DFT results

Formula	Symmetry	System	Theory	Remark	Result
trigonal InSiSe3	P-31m	P_Se center	r2SCAN+rVV10 with HSE06 band edges	-	(0/-) defect level above the top of the valence band 0.64 eV; (0/-) defect level below the bottom of the conduction band 1.00 eV
(0001)-oriented hexagonal LaPd5 surface	P6/mmm	outermost layer LaPd2, subsurface 3 Pd	r²SCAN	-	E_vac − E_F 4.02 eV
hexagonal LaGa2	P6/mmm	Ga–La antisite pair, charge: 0	r²SCAN	ends as another defect, in which an exchanged atom lies far from the site that it was given	energy required to interchange two atoms on nearby lattice sites 4.51 eV
alpha-Al2O3	R-3c	Ga on Al's site	r²SCAN	some electrons of Ga_Al(-2) may be the host's own	(0/2-) defect level above the top of the valence band 6.73 eV
(100)-oriented alpha-CaZn2(PO4)2 surface	-	outermost layer 3 O, subsurface ZnO, from the bulk band edges	r²SCAN	-	E_vac − E_CBM 3.38 eV
(010)-oriented orthorhombic SrCaSn2O6 surface	Pmn21	outermost layer 2 O, subsurface Ca, from the bulk band edges	r²SCAN	-	E_vac − E_CBM 4.25 eV
Na2Zn(OH)4	P21/c	(010) surface, ending in H over Na, H (out of OH2), O, OH (out of OH2) and OH, from the bulk band edges	HSE	-	valence band maximum below the vacuum level 5.70 eV
Ta2AlC MAX phase	-	Al vacancy hopping, path: the easiest	r2SCAN on a learned potential's paths	-	E_m 0.64 eV
(001)-oriented double perovskite Sr2InNbO6 surface	P21/c	outermost layer O, subsurface 2 Sr, from the bulk band edges	r²SCAN	-	valence band maximum below the vacuum level 4.51 eV
(101)-oriented orthorhombic CuRhSiS4 surface	Imma	outermost layer Si, subsurface Cu, from the bulk band edges	HSE	-	E_vac − E_CBM 3.84 eV
cubic perovskite SrSiO3	-	F_O center	r2SCAN with HSE06 band edges	further charges may be stable	no. of unpaired electrons for defect charge +1 0.00; no. of unpaired electrons for defect charge 0 1
zinc-blende SiGe	F-43m	F_i–Va_Si center, an ordered alloy	HSE	v_Si–F_i(-2) can rearrange into a lower defect; shallow levels aren't counted	lowest stable charge state q_min -2 e